DFT results

CH3CH2I* → C2H5* + I* on Ir(111) / harmonic transition-state theory on RPBE//rev-vdW-DF2 (remark: further bonds break past the saddle) / log10 k_fwd (s⁻¹) at 200 °C: 10.7 / log10 k_fwd (s⁻¹) at 300 °C: 11.1 / log10 k_fwd (s⁻¹) at 400 °C: 11.3 / log10 of the backward rate constant in site⁻¹ s⁻¹ at 300 °C and unit coverages: 2.0 / log10 of the reactive sticking probability at 300 °C: -4.3
TaN(10-11) surface reaction Ta(CH3)3Cl* → Ta(CH3)3* + Cl* (ε phase, N-terminated slab) / harmonic transition-state theory on optB88-vdW//rev-vdW-DF2 (remark: the same calculation in rev-vdW-DF2 missed its lab check on barriers) / log10 k_fwd (s⁻¹) at 200 °C: 10.5 / log10 k_fwd (s⁻¹) at 300 °C: 10.8 / log10 k_fwd (s⁻¹) at 400 °C: 11.0 / log10 of the backward rate constant in site⁻¹ s⁻¹ at 300 °C and unit coverages: 5.5